- U-Pb compound UPb [P4/mmm, tetragonal]: LDA magnetization M 1.33 μB/atom
- In₂GaP₂As [I4mm, tetragonal]: MACE-MPA-0 (machine-learned potential) cell volume per atom 20.6 Å3/atom
- monoclinic aluminum niobate, +0.8% uniaxial deformation along [010]: r2SCAN+rVV10 (remark: doubtful) average electron effective mass 1.33 mₑ
- Mg₃Al₂SiO₈ [Cm, monoclinic], -0.5% equibiaxial strain in (010): r²SCAN cell volume per atom 9.8 Å3/atom
- γ′-AlCo₃, -1.5% equibiaxial strain in (001): LDA density of states within about 0.2 eV of the Fermi energy 1.788 states/eV per atom, average v_F 1.574 10⁵ m/s, degree of spin polarisation around E_F -53.98 %, maximum local spin moment 1.185 μ_B, MCA energy (positive for easy-axis anisotropy) -0.041 meV/atom, magneto-crystalline anisotropy energy (MAE) per volume (positive values favour an easy axis) -0.609 MJ/m³
- C₂₆H₁₀N₄ [P-1, triclinic], under 8 GPa pressure: HSE06+D3(BJ) (remark: doubtful: differences from other cells or methods may come from unequal k-meshes, smearings or other settings) computed E_gap 0.76 eV
- W-Ag compound WAg₃ [Pm-3m, cubic]: GGA-PBEsol cell volume per atom 16.5 Å3/atom
- Ca-Mg-Pt-Al compound Ca₂MgPt₄Al₃ [P-4m2, tetragonal]: GGA-PBEsol density of states within about 0.2 eV of the Fermi energy 0.416 states/eV per atom
- B₄N₃As [Amm2, orthorhombic]: PET-OMAD-S (machine-learned potential) cell volume per atom 7.8 Å3/atom
- Cd3Zn3S2Se4 [Pm], +1.6% biaxial strain in the (001) plane: GGA-PBEsol orientationally averaged effective hole mass (harmonic average) 0.249 mₑ, elastic strain energy 3.539 meV/atom, mean in-plane stress σ_∥ (positive = tensile) 1.612 GPa
- MgHfPtZn [P42/mmc]: PET-OMat-S (machine-learned potential) cell volume per atom 17.3 Å3/atom
- Cu₂CdSiSe₂Te₂ [C2, monoclinic]: HSE12 onset of the high-absorption region (α ≥ 10/μm) 2.592 eV, R at 589 nm 27.45 %, real part of the complex refractive index at 589 nm 3.192, optical extinction coefficient at a wavelength of 589 nm 0.164, real part of the complex refractive index at 193 nm 2.134, optical extinction coefficient at a wavelength of 193 nm 1.919
- Hg₂Be₃SSe₄ [R3m, rhombohedral]: PET-MAD-S 1.6 (machine-learned potential) (remark: without LO-TO splitting) highest-frequency Γ mode without LO–TO splitting 621 cm^-1
- lanthanum nickel gallium oxide La₂NiGaO₆ [C2/m, monoclinic], treated as non-magnetic: r²SCAN energy with respect to the ferromagnetically initialized state 380.2 meV per Ni atom
- AuAg2In2 [I4mm]: r²SCAN computed E_gap 0.00 eV
- Mg-Rh-Al compound Mg₂RhAl₃ [R-3m, rhombohedral], under 10 GPa pressure: MVS density of states within about 0.2 eV of the Fermi energy 0.278 states/eV per atom